| Formula | Symmetry | Case | Method | Remark | Result |
|---|---|---|---|---|---|
| cubic yttrium(III) oxide | Ia-3, No. 206 | pair made of silicon substituting for yttrium and nitrogen substituting for oxygen (Si$_{Y}$–N$_{O}$), global-minimum configuration found for each charge state | r²SCAN | the supercell may bias an open shell's anisotropy; not checked against measurements | min. slope of formation energy vs. (001) biaxial tensile strain across orientational variants of the defect, q = +1, E$_{F}$ = VBM 75 meV/%; largest (most positive) strain derivative of the formation energy among defect orientations, (001) biaxial tension, charge state +1, Fermi level at the valence band maximum 135 meV/%; strain derivative of the defect formation energy for uniaxial stress along [110] (tensile strain positive), charge state +1, E$_{F}$ at the VBM, minimum over defect orientations 10 meV/%; maximum strain derivative of the defect formation energy over orientations, uniaxial tension along [110], charge state +1, Fermi level at the VBM 70 meV/% |
| theta-aluminium oxide | - | pair made of nitrogen substituting for oxygen and magnesium substituting for aluminum (N$_{O}$–Mg$_{Al}$), global-minimum configuration found for each charge state | r²SCAN | the supercell may bias an open shell's anisotropy; not checked against measurements | linear strain dependence of the formation energy under in-plane biaxial tension on (001), defect charge +1, Fermi level pinned at the valence band edge -126 meV/%; strain sensitivity of the charged-state formation energy at the VBM, q = +1, uniaxial tensile stress along [100], signed per unit tensile strain 33 meV/% |
| hafnium zirconate | Pc, No. 7 | pair made of tungsten substituting for hafnium and silicon substituting for hafnium (W$_{Hf}$–Si$_{Hf}$), chemically ordered alloy, most stable configuration at every charge state | HSE | the supercell may bias an open shell's anisotropy; not checked against measurements | slope of the defect formation energy versus biaxial strain in the (001) plane (tensile positive) for charge state 0 -74 meV/%; strain derivative of the defect formation energy under uniaxial tension along [100], charge state 0 -68 meV/% |
| rhombohedral LaAlO3 | R-3c | Mg on Al's site next to Si on Al's site, in its lowest form at each charge | DD-r²SCAN | rough, as the host's stress is far from linear; the supercell may bias an open shell's anisotropy; not checked against measurements | linear strain dependence of the formation energy under in-plane biaxial tension on (001), defect charge +1, Fermi level pinned at the valence band edge -105 meV/%; strain derivative of the defect formation energy for uniaxial stress along [100] (tensile strain positive), charge state +1, E$_{F}$ at the VBM, minimum over defect orientations -29 meV/%; maximum strain derivative of the defect formation energy over orientations, uniaxial tension along [100], charge state +1, Fermi level at the VBM -19 meV/% |
| monoclinic HfO2 | P21/c | Sn on Hf's site next to Sn on Hf's site, in its lowest form at each charge | DD-r²SCAN | the supercell may bias an open shell's anisotropy; not checked against measurements | linear strain dependence of the formation energy under in-plane biaxial tension on (001), defect charge +1, Fermi level pinned at the valence band edge 54 meV/%; strain sensitivity of the charged-state formation energy at the VBM, q = +1, uniaxial tensile stress along [100], signed per unit tensile strain 10 meV/% |
| monoclinic ZrO2 | P21/c | Mg on Zr's site next to Ti on Zr's site, in its lowest form at each charge | r²SCAN | the pair may not be bound; the supercell may bias an open shell's anisotropy; not checked against measurements | linear strain dependence of the formation energy under in-plane biaxial tension on (001), defect charge -3, Fermi level pinned at the valence band edge -43 meV/%; strain sensitivity of the charged-state formation energy at the VBM, q = -3, uniaxial tensile stress along [100], signed per unit tensile strain -117 meV/% |